Calculated properties

We ran PBEsol ΔSCF on r²SCAN+rVV10 geometries on an F atom (in F4W; bonded to W, and to Hf of the surface; F-W 2.02 Å, F-surface Hf 2.17 Å) of the adsorbed product of the step WF5* → WF4* + F* (earlier: WF6 dissociates at its bond to F) on clean (-111)-oriented monoclinic HfO2 surface (coverage 0.76 × 10¹⁴ cm⁻²) (remark: its lab check passed, but had no case like this; the product may have lower forms) and found that its F 1s core ionization energy (relative to the vacuum level of the surface with no adsorbate, calibrated using one experimental peak) is 690.86 eV.